{"formula": "first transition state in the aqueous cleavage of the Si-Ge bond of SiH-Ge at a corner of a ten-atom cage cut from silicon and capped with H, as on a (111) face, with Si elsewhere (a cluster model of SiGe) by OH⁻", "case": "3 further explicit waters, etchant at 1 mol/L, direct path with no adduct; at this point: Si-O forms, Si-Ge breaks and H transfer", "xc": "ωB97M-V/SMD//B3LYP-D4", "Si(central)–Ge(leaving) Wiberg index": 0.79, "net atomic charge of the silicon centre from intrinsic atomic orbitals [e]": 0.29, "IAO atomic charge on the departing Ge atom [e]": -0.06, "Si-O Wiberg bond order (forming bond)": 0.21}